compound; system; functional; remark; segregation energy from the film's middle (negative if favorable) [eV per Ta]
free-standing (001) slab of monoclinic (P21/c) ZrO2 with 6 cation layers; 2×1 cell, bare, 1 Ta on Zr sites and 1 N on O sites per 54 Å² cell, dopants in the second cation layer; LDA on r2SCAN+rVV10 geometries; the same calculation in r2SCAN+rVV10 missed its lab check; -0.031